a free-standing (111) film of 3 cation layers cut from polar orthorhombic (Pca21) Hf0.5Zr0.5O2, polar axis c, Hf and Zr in alternate planes, with 4 × (O replaced by 2 F) on each face per 45 Å² cell by PBEsol on r2SCAN+rVV10 geometries (remark: not checked against measurements; it may have no barrier to the lower form; only metastable) -> vacuum level on the side the polarization points toward minus that on the opposite side 0.18 eV
free-standing (001) slab of polar orthorhombic (Pca21) HfO$_2$ with 2 cation layers, [001] polar axis, two-sided H$_2$O adsorption, 2 per side per 26 Å² cell, sides defined by the as-cut polarization by r2SCAN+rVV10 (remark: not checked against measurements; the film left that phase as it relaxed, and what it became depends on the search; sensitive to the arrangement of H) -> vacuum level on the side the polarization points toward minus that on the opposite side 0.00 eV